## trigonal SrMn2As2 in P-3m1, with the lattice vectors of SrMn2P2
PET-OMat-S (machine-learned potential) results
remark: without LO-TO splitting
highest optical phonon frequency at Γ: 337 1/cm

## GaAlP2 in R3m
PET-OMat-S (machine-learned potential) results
remark: without LO-TO splitting
highest optical phonon frequency at Γ: 442 1/cm

## Ni3InAl2 in P4/mmm
r²SCAN results
room-temperature resistivity: 6 μΩ cm

## triclinic Al6N2P2SbAs in P1
PET-OMAD-S (machine-learned potential) results
atomic volume: 18 Å³ per atom

## hexagonal ordered W0.25Mo0.75S2 in P-6m2
rVV10 results
C13: 12.96 GPa
C33: 56.85 GPa
C44: 13.91 GPa
νH: 0.240

## orthorhombic ordered Sc0.6In0.2Ga0.2N in Imm2
PBEsol results
bulk modulus K: 205 GPa

## GeSi6C7 in I-4m2
GFN1-xTB (tight binding) results
atomic volume: 11 Å³ per atom

## Zn5S2SeTe2 in Cm
TASK results
remark: doubtful
hole effective mass (harmonic mean over directions): 0.359 m₀

## YLu3Sb2Se2 in Cm
PBEsol results
E_f: -1.4 eV/atom

## cubic W3Ti in Pm-3n
r²SCAN results
remark: without LO-TO splitting
highest optical phonon frequency at Γ: 291 1/cm

## Al2B4As5P in Cm
MS-PBEl results
remark: doubtful: it includes the strain energy of another functional's geometry
ΔE_mix vs. P3m1 AlB2As3 and P3m1 AlB2P3: 14.56 meV atom⁻¹

## tetragonal Al3BN2P2 in P-4m2
r²SCAN results
atomic volume: 13 Å³ per atom

## CuAu-ordered Ga0.5Al0.5N, sheared by +2.25% between the [100] and [001] axes
PBEsol+D3(BJ) results
calculated energy gap: 2.9 eV

## tetragonal ordered Ga0.25In0.5Al0.25N in I-4
PBEsol results
bulk modulus K: 163 GPa

## rhombohedral AuTaO3 in R-3c
PBEsol results
atomic volume: 12 Å³ per atom

## trigonal Ca2SnS3 in P-3m1
PBEsol results
remark: without LO-TO splitting
highest optical phonon frequency at Γ: 297 1/cm

## In3NAs2 in P3m1
HSE06 results
remark: without LO-TO splitting
highest optical phonon frequency at Γ: 506 1/cm

## trigonal SrSnSeO6 in P312
r²SCAN results
E_f: -1.7 eV/atom

## triclinic BeCdGeSO3 in P1
PBEsol results
average electron effective mass: 0.28 m₀

## cubic ordered NbW0.5Mo0.5 in Fm-3m
SevenNet-0 (machine-learned potential) results
atomic volume: 17 Å³ per atom

## monoclinic ordered Zn0.75Hg0.25S0.75Se0.25 in Pm
HSE06 results
largest normal-mode wavenumber at the simulation cell's Brillouin-zone center: 309.6 1/cm

## TiPt2Ni in P4/mmm, on the lattice of ZrPt2Ni
r²SCAN results
remark: without LO-TO splitting
highest optical phonon frequency at Γ: 163 1/cm

## Sr2CuO2F2 in I4/mmm
PBEsol results
atomic volume: 14 Å³ per atom

## trigonal CdMg2O3 in P3m1
TM results
E_f: -2.1 eV/atom

## SrPt3P in I4mm
r²SCAN results
phonon-limited basal-plane resistivity at 300 K: 115.8 μΩ cm
phonon-limited electrical resistivity ρc at 300 K: 73.02 μΩ cm
dimensionless electron–phonon coupling λel-ph: 1.104
electron MFP at 300 K: 1.577 nm

## Ag3NiIn2 in Pm
PBEsol results
remark: doubtful
electronic density of states near the Fermi level (within about 0.4 eV): 0.423 states/eV per atom

## Ta3WCo2 in Fmm2, +1.5% biaxial strain in the (001) plane
r²SCAN results
electronic density of states near the Fermi level (within about 0.2 eV): 0.785 states/eV per atom
E_strained − E_unstrained: 6.837 meV atom⁻¹
⟨σ∥⟩ (tension positive): 5.001 GPa

## orthorhombic V2Ru2CoPt3 in Fmmm
SevenNet-l3i5 (machine-learned potential) results
Debye characteristic temperature from elastic data: 366.2 K

## tetragonal ordered MgS0.2Te0.8 in I-4m2
LAK results
E_f: -1.1 eV/atom

## cubic Nb2CrRu in Fm-3m
PBEsol results
remark: without LO-TO splitting
highest optical phonon frequency at Γ: 247 1/cm

## orthorhombic ordered Hg0.2Cd0.8Se0.8Te0.2 in Imm2, with the lattice vectors of HgZn4Se4Te
LAK results
calculated direct gap Eg,dir: 1.204 eV

## orthorhombic LuSF in Cmcm
HSE06 results
calculated energy gap: 3.4 eV